Calculated properties

4H-silicon carbide, Be–Ge complex (Be$_\text{Si}$–Ge$_\text{Si}$), 4H polytype, charge -1, spin 1/2, on the hexagonal site of Si and the hexagonal site of Si, about C1 symmetry, nucleus: C with 4 Si at 1.89 to 1.90 Å, 2.96 Å from the atom with the most spin by HSE06 -> isotropic ¹³C hyperfine coupling a 12.0 MHz, axial ¹³C hyperfine coupling b (A∥ = a + 2b) 7.61 MHz, net spin on the atom (in its Voronoi cell) 0.066 electrons, net s spin on the atom (in its PAW sphere) 0.003 electrons, net p spin on the atom (in its PAW sphere) 0.041 electrons
cubic diamond (carbon), substitutional Be dopant, charge -1, spin 1/2, about C3v symmetry, nucleus: C with 4 C at 1.53 to 1.55 Å, 4.02 Å from the atom with the most spin, mean of 3 alike by DD-PBE0 on HSE06 geometries -> isotropic ¹³C hyperfine coupling a 6.60 MHz, axial ¹³C hyperfine coupling b (A∥ = a + 2b) 2.77 MHz, net spin on the atom (in its Voronoi cell) 0.019 electrons